Computed values

| Crystal | Symmetry | Method | Formation energy [eV/atom] |
|---|---|---|---|
| YHfSbO<sub>6</sub> | P-31c | GGA-PBE | -2.67 |